Simulation summary

formula; case; method; remark; a_iso(²⁷Al) [MHz]; axial part b of the aluminum-27 hyperfine interaction (A∥ = A_iso + 2b) [MHz]
wurtzite aluminum nitride; complex of Al-site Hf and N-site O, charge +1, spin 1/2, about C1 symmetry, nucleus: Al with 3 N at 1.89 to 1.90 Å and 1 O at 2.02 Å, 2.97 Å from the atom with the most spin; DD-PBE0 on HSE06 geometries; the isotropic part lacks core polarization; 86.3; 14.1